formula; space group; case; theory; remark; result
C11b Ti₂Pd; -; Mg(Pd) defect, 1 in every 9 substituted; r²SCAN; doubtful; energy of substitution 1.95 eV
ZnCdTaN₃; C2/m, #12; -; vdW-DF-C09; doubtful: it includes the strain energy of another functional's geometry; energy of mixing ΔE_mix (reference states: Cd₂TaN₃ and Zn₂TaN₃, both in space group C2/m) 12.48 meV atom⁻¹